Simulation summary

Ruddlesden-Popper Ca4Hf3O10 (stress-free) was studied in DFT (LDA) (remark: not checked against measurements; the Ruddlesden-Popper cell can't hold tilts that may lower it), where its energy relative to 3 perovskite CaHfO3 + 1 rock-salt CaO equals 328.0 meV per formula unit.